Calculated properties

[r2SCAN+rVV10] NaGeClF2 (#11): ΔEf = -2.2 eV per atom